## CH3CHOH on Ru(0001) in the presence of preadsorbed acac (2.5 ligands/nm²), 1.59 nm² cell, acac: acetylacetonate
optB88-vdW//rev-vdW-DF2 results
remark: the same calculation in rev-vdW-DF2 missed its lab check on clean surfaces
energy of formation from CH4(g), H2O(g) and H2(g): 1.24 eV